Simulation summary

DFT-PBE gives an orthorhombic ordered Hf0.2Ti0.8N(001) slab (Immm) (7.6 Å film) a surface energy of 2.63 J/m2.